Computed values

At the SevenNet-0 (machine-learned potential) level, hexagonal HfZrN2 [P-6m2, hexagonal] shows a modulus of rigidity (Hill average) of 105.4 GPa, a VRH-averaged elastic modulus E of 278.1 GPa, a second-order elastic constant C11 of 382.1 GPa, a second-order elastic constant C12 of 189.8 GPa, a second-order elastic constant C13 of 174.6 GPa and a second-order elastic constant C33 of 481.9 GPa.

At the SevenNet-0 (machine-learned potential) level, a sheet of GeTe (-1% biaxial strain in its plane) (remark: without LO-TO splitting) shows a highest optical phonon frequency at Γ of 145 cm^-1.

According to DFT-PBE, ilmenite (TiFeO3) (+2.4% (0001) biaxial strain) has a mean density of states in a window of roughly ±0.2 eV centred on E_F of 0.427 states/eV per atom, a degree of spin polarisation around E_F of -100 %, a largest atomic spin magnetic moment of 3.599 μB, a strain-induced change in total energy of 11.96 meV atom⁻¹ and an average of the two in-plane principal stresses (tension taken as positive) of 7.726 GPa. As measured, unstrained TiFeO3 (R-3) has an ordered moment of 4 μB (for Fe, approximate, neutron diffraction).

At the PBE+D3(BJ) level, WMoS2Se2 [P-6m2] (+1.5% biaxial strain in the (0001) plane) shows a strain-induced change in total energy of 6.282 meV atom⁻¹ and an average of the two in-plane principal stresses (tension taken as positive) of 3.672 GPa.

According to DFT (LDA), InSbSe3 [R3m] (at 2 GPa) has a mean density of states in a window of roughly ±0.2 eV centred on E_F of 0.402 states/eV per atom.

At the DFT-PBE level, Sr2ZrNbO6 [P4/mmm] shows a mean density of states in a window of roughly ±0.2 eV centred on E_F of 0.257 states/eV per atom.

At the DFT-r2SCAN level, zinc-blende germanium carbide [F-43m, cubic] shows a crystallographic density D_x of 5.899 g/cc, an average distance from each atom to its closest neighbor of 1.978 Å, a cell length a of 4.568 Å and a closest interatomic contact involving germanium of 1.978 Å.

According to PBE+U, HgInNiO4 [Imma] has a largest atomic spin magnetic moment of 1.500 μB.

According to GW (G0W0@PBE), monoclinic WMoO4 [Cm, monoclinic] (under 4.5 GPa) has a theoretical lowest direct bandgap of 2.085 eV.

At the DFT-HSE06 level, rhombohedral Cd2TiSnO6 [R3, rhombohedral] (biaxially strained by +2% in the (0001) plane, cell otherwise fixed) shows a theoretical bandgap of 3.52 eV.

At the DFT-PBE level, monoclinic Ir3AgCu4Al8 [Cm, monoclinic] (-0.5% (100) biaxial strain) shows a volume of 15.1 A^3/atom.

At the DFT-PBEsol level, rhombohedral Y2NP [R-3m, rhombohedral] shows a mean density of states in a window of roughly ±0.2 eV centred on E_F of 0.136 states/eV per atom.

According to DFT-PBEsol, MgZn2S3 [P3m1] has an E_form of -1.00 eV/atom.

According to PBE+D3(BJ), orthorhombic Li2HOI [Pnma, orthorhombic] has a theoretical bandgap of 4.43 eV.

At the B3LYP level, rhombohedral PbAl2ZrO6 [R32, rhombohedral] shows a theoretical lowest direct bandgap of 4.296 eV.

According to PBE+D3(BJ), Mo3ReS5Se3 [P3m1] has a volume of 18.1 A^3/atom.